We ran HSE06 on r2SCAN geometries on a Zn atom (neighbours O at 1.92, 1.94 and 2.01 Å; H at 1.70 Å; nearest metal Zn at 2.70 Å; 1.7 Å from the defect) at an O vacancy holding one H (charge +1; as H on metal; the missing O was bonded to 2 In and 2 Zn; nearest metals Zn at 1.9 Å, Zn at 2.2 Å, In at 2.4 Å, In at 2.4 Å and Zn at 3.1 Å) in amorphous In-Zn oxide (In:Zn = 1:3) (remark: such values missed their lab check; a learned potential made the glass) and found that its zinc-67 quadrupolar coupling C_Q is -11.3 MHz and its EFG tensor asymmetry is 0.50.
We ran HSE06 on r2SCAN geometries on a Zn atom (bonded to 5 O; 3.20 Å from the defect) at interstitial H (charge -1; as a hydroxyl; nearest metals Zn at 2.4 Å, Zn at 2.5 Å, Ga at 2.6 Å, Zn at 2.7 Å and Ga at 3.2 Å) in amorphous Ga-Zn mixed oxide with a molar Ga-to-Zn ratio of 1:2 (remark: such values missed their lab check; a learned potential made the glass; the structure isn't a minimum in HSE06; metals trap two of the electrons, and in HSE06 such forms are almost never as stable as charge +1; includes a lasting rearrangement of the glass) and found that its zinc-67 quadrupolar coupling C_Q is 10.8 MHz.
We ran LAK on r2SCAN geometries on a Zn atom (bonded to 4 O; to 5 O without the defect; 2.22 Å from the defect) at interstitial H (charge +1; as a hydroxyl; nearest metals Zn at 2.2 Å, Zn at 2.4 Å, Ga at 2.4 Å, In at 2.7 Å and Zn at 2.8 Å) in In-Ga-Zn oxide (amorphous, 1:3:6 metal atomic ratio) (remark: such values missed their lab check; a learned potential made the glass) and found that its zinc-67 quadrupolar coupling C_Q is 17.8 MHz.
We ran r²SCAN on a Zn atom (bonded to 4 O; 3.15 Å from the defect) at interstitial H (charge -1; as a hydroxyl; nearest metals Zn at 2.5 Å, Zn at 2.5 Å, Zn at 2.5 Å, Zn at 2.6 Å and Zn at 3.1 Å) in amorphous In-Zn oxide (In:Zn = 1:5) (remark: such values missed their lab check; a learned potential made the glass; it may ionize in a larger cell; metals trap two of the electrons, and in HSE06 such forms are almost never as stable as charge +1) and found that its zinc-67 quadrupolar coupling C_Q is 15.9 MHz and its EFG tensor asymmetry is 0.67.